Calculated properties

At the HSE06 level, Sc2Ge4TaNbO16 [C2] (remark: doubtful: it includes the strain energy of another functional's geometry) shows a mixing enthalpy with respect to I-4 ScGe2NbO8 and I-4 ScGe2TaO8 of -0.067 meV/atom.